Calculated properties

Within rVV10, ordered ZrS1.5Se0.5 [Fmm2, #42] (at 8 GPa) is found to have a lattice constant a of 6.104 Å, a lattice constant b of 9.030 Å, a lattice constant c of 7.908 Å, a density of 5.450 g/cm³, a mean distance to the nearest neighbour of 2.528 Å and a shortest distance from Se to its first shell of neighbours of 2.378 Å. AuCu9Ni2 [P4/mmm, #123] (in the Pd9Ni2Au lattice) was studied in DFT-PBEsol, where its mean distance to the nearest neighbour equals 2.657 Å and its mean distance from the Cu site to its 12 nearest neighbours equals 2.715 Å.